{"formula": "SrFeRhAs2", "sg": "I-4m2", "case": "neutral Sr vacancy, 25-atom cell, from the pure elements", "xc": "r2SCAN+rVV10", "remark": "doubtful: it includes the strain energy of another functional's geometry", "defect formation enthalpy ΔHf [eV]": 2.94}
{"formula": "scandium aluminate", "case": "(010)-cut slab, roughly 8 angstroms thick, using the ordered phase's crystallographic axes, outermost scandium atoms replaced by gallium", "xc": "SOGGA", "electron affinity (EA) [eV]": 3.46}
{"formula": "Sc2CF2", "sg": "P-3m1", "case": "sheet, 2 layers", "xc": "rVV10", "cleaving energy [J m⁻²]": 0.48}
{"formula": "Cs₅CuSb₂", "sg": "R3̄m", "case": "(112̄0) slab, t_film = 6.3 Å", "xc": "LDA", "electron affinity (EA) [eV]": 0.44}